{"formula": "HfN", "sg": "Fm-3m", "case": "N vacancy at the cation-centered (111) coherent twin boundary", "xc": "RPBE on r2SCAN geometries", "remark": "not checked against measurements; the reference site may not be converged", "segregation energy (on the site nearest the fault plane, negative if bound) [eV]": -0.005}
{"formula": "Os", "sg": "P6_3/mmc", "case": "Bi_Os at the (0001) I2 stacking fault", "xc": "RPBE on r2SCAN geometries", "remark": "not checked against measurements; the reference site may not be converged", "segregation energy (on the site nearest the fault plane, negative if bound) [eV]": -1.261}
{"formula": "Pt", "sg": "Fm-3m", "case": "substitutional Ir on the Pt site at the maximum of the generalized stacking fault energy (GSFE) curve for 1/6[11-2] slip on the (111) plane", "xc": "RPBE on r2SCAN geometries", "remark": "not checked against measurements", "segregation energy (on the site nearest the fault plane, negative if bound) [eV]": 0.035, "segregation energy (on the lowest site near the fault, negative if bound) [eV]": -0.020}
{"formula": "Rh substituting for one Si atom in the top layer of the Co/Si-terminated CoSi(100) surface", "xc": "rev-vdW-DF2", "remark": "this method missed its lab check on pure metals", "segregation energy (from the like site 4.4 Å deep, negative if this site is favored) [eV]": -0.43}